Calculated properties

Ge3Si4Sn5 (No. 156) by GFN1-xTB (tight binding) → elastic constant C44 18.74 GPa